When P-3m1 Ta2C(0001) on P-6m2 GaSe(0001) is calculated with r²SCAN+rVV10, the shortest distance across the interface is 2.57 Å and the interface dipole is 0.00 eV.
When NbN deposited on Si(110) is calculated with r²SCAN with HSE06 band edges (remark: this method failed its lab check), the barrier height Φ_Bn is 0.33 eV and the barrier height Φ_Bp is 0.79 eV.
We ran r²SCAN+rVV10 with HSE06 band edges on a trigonal BaSb2O6(10-12)/triclinic HfZrO4(001) [baddeleyite (001)] stack and found that its E_v(film) - E_v(substrate) is 0.62 eV and its E_c(film) - E_c(substrate) is 0.12 eV.
We ran r²SCAN+rVV10 on Ru(0001) on NaTaO3(001) (orthorhombic perovskite structure) (remark: this method failed a lab check: a work of adhesion's change between two substrates) and found that its separation work is 1.29 J m⁻², its W_ad (capped at 2γ_metal) is 1.29 J m⁻² and its contact angle is 127 °.
When Cr(110) on SrMoO4(001) (scheelite structure) is calculated with r²SCAN+rVV10, the interface distance d_int is 1.39 Å.
When a film of orthorhombic Ni2Ge(101) on trigonal BaMg2P2(0001) is calculated with r²SCAN+rVV10 (remark: this method failed a lab check: work of separation), the ideal work of separation (W_sep) is 1.50 J m⁻².
When Y2In deposited on AlGaAs2(110) is calculated with r2SCAN, the interfacial energy γ is -1.42 J m⁻².
When Fm-3m YSe(100) on Pmmn Cu3Sn(001) is calculated with r²SCAN+rVV10, the ideal work of separation (W_sep) is 1.42 J m⁻², the shortest distance across the interface is 2.92 Å and the contact potential difference Φ(film) − Φ(substrate) is -1.77 eV.